formula & symmetry & case & functional & calculated energy band gap [eV] & observed \\
\hline
Cr$_{4}$AlTe$_{8}$ & F$\bar{4}$3m, cubic & (001) slab, 5.5 Å film & HISS & 0.00 & - \\
double perovskite Ca$_{2}$FeReO$_{6}$ & - & - & vdW-DF2 & 0.00 & band gap = 0.05 eV (monoclinic double perovskite, approximate, below 150 K, photoelectron spectroscopy) \\
MgBiS$_{2}$Br & - & (100) film, about 13 Å thick (on the ordered crystal's own axes), with Sb for the outermost Bi & DFT-r2SCAN & 1.50 & - \\
V$_{3}$Mo & Immm, orthorhombic & (010) slab, 12.8 Å film & DFT-HSE06 & 0.00 & - \\
La2YNi & P4mm & (110) surface, 9.8 Å film & DFT-HSE06 & 0.00 & - \\
SrAuAs & P6$_{3}$/mmc, hexagonal & (11$\bar{2}$0) slab, 8.9 Å film & DFT-HSE06 & 0.92 & - \\
Ca$_{2}$Cu$_{3}$ & - & (10-10) film, about 11 Å thick, with Eu for the outermost Ca & DFT-HSE06 & 0.00 & - \\
Ti$_{3}$TaIn$_{2}$ & P$\bar{3}$m1, trigonal & - & HISS & 0.00 & - \\